Computed values

* SiO2 (amorphous, dried, strained exposed Si, 1.4 free OH/nm²), GeH4 adsorbed, 1.45 nm² cell: transition-state theory on r²SCAN+rVV10 (remark: not checked against measurements; one patch of a glass that a learned potential made; the slab has a lower form) Arrhenius activation energy for molecular desorption (250 °C) 0.19 eV, log10(ν_des / s⁻¹) for desorption of the intact molecule at 250 °C 14.0, common logarithm of k_des in s⁻¹ for the molecularly adsorbed species leaving intact at 150 °C 11.7, common logarithm of k_des in s⁻¹ for the molecularly adsorbed species leaving intact at 250 °C 12.2, common logarithm of k_des in s⁻¹ for the molecularly adsorbed species leaving intact at 350 °C 12.5, common logarithm of k_des in s⁻¹ for the molecularly adsorbed species leaving intact at 450 °C 12.6